Calculated properties

| compound | symmetry | theory | result |
|---|---|---|---|
| orthorhombic SrIrGe2 | Cmcm, orthorhombic | r²SCAN | phonon-limited electrical resistivity at 300 K in the lowest-resistivity direction 25.16 μΩ-cm; ρ_max/ρ_min over crystal directions 3.29; Ziman resistivity ρ_e-ph at T = 77 K (r²SCAN) 7.46 μΩ-cm; r2SCAN relative temperature coefficient of the electron-phonon resistivity, d(ln ρ)/dT, at 300 K 0.349 % per K; r2SCAN Drude scattering time τ at 300 K 6.4 fs; Drude plasma frequency calculated with r2SCAN 4.45 eV |
| tetragonal Zr2ZnGa3Al2 | I4mm, tetragonal | PBEsol | average volume per atom 16.7 Å^3/atom |